## LaYGa2O6 [R32], under an applied pressure of 15 GPa
AM05 results
calculated E_gap: 4.2 eV

## hexagonal Laves phase ScOs2, +1.5% strain along the [1-100] axis, no transverse cell relaxation
r²SCAN results
calculated E_gap: 0.0 eV
measured: unstrained ScOs2 (C14, P63/mmc): band gap 0 eV (a metal, no gap)